- the aqueous cleavage of the Ta-O bond of TaO(OH)2-OTaO(OH)2 (a cluster model of Ta2O5) by H3PO4, 2 further explicit waters, etchant at 1 mol/L, a path on which the metal first binds the new group: ωB97M-V/SMD//B3LYP-D4 (remark: this method missed its lab check; includes the metal's uptake of water; the metal may hold too few waters; forms with a further bridge, which can be much lower, were left out) complexation free energy at 25 °C (reactant complex minus separated reactants) -57.9 kJ/mol, ΔG of TS1 for Ta-O bond formation at 25 °C with respect to the separate reactants -53.4 kJ/mol, Gibbs free energy at 25 °C of intermediate Int1 (after the metal binds a new ligand other than water, before bond cleavage) referenced to the infinitely separated reactants -98.5 kJ/mol, Gibbs free energy of TS2 (Ta–O bond formation) relative to the separated reactants at 25 °C -95.9 kJ/mol, G(INT2) − G(separated reactants) at 25 °C (bond intact, new non-aqua ligand on the metal) -124.4 kJ/mol, ΔG(separated reactants → Ta-O cleavage TS3) at 25 °C -55.1 kJ/mol